First-principles data

Calculations on an O atom (bonded to 3 Ga; 3.84 Å from the defect) at an O vacancy holding one H (charge +1; as H on metal; the missing O was bonded to 3 In and 1 Ga; nearest metals In at 2.2 Å, Ga at 2.3 Å, In at 2.3 Å, In at 2.7 Å and Ga at 3.6 Å) in InGaZnO4 (amorphous) with r2SCAN (remark: such values missed their lab check; a learned potential made the glass) yield an oxygen-17 quadrupolar coupling C_Q of 6.30 MHz and an electric field gradient asymmetry parameter of 0.26.